DFT results

With DFT (r2SCAN), we obtain for FePd2Pt (P4/mmm, no. 123) a V/N of 14.5 Å3/atom.